{"formula": "B1 MgO(100)/cubic Fe(100)", "xc": "r²SCAN+rVV10", "remark": "an idealized interface; this method failed its lab check", "inverse areal capacitance of the interface with ions held fixed [m²/F]": -0.2, "extra SiO₂-equivalent thickness with electronic screening only [Å]": -0.1}